When the orthorhombic AgInBi(010) surface in Imm2 (4.2 Å thick film) is calculated with DFT (PBEsol), the work function is 4.4 eV.
When a neutral vacancy on the sulfur sublattice in trigonal NbMoSSe3 in P3m1 (24-atom supercell, referenced to the pure elements) is calculated with PET-OMAD-S (machine-learned potential) (remark: doubtful: it includes the strain energy of another functional's geometry), the formation energy is 3.0 eV.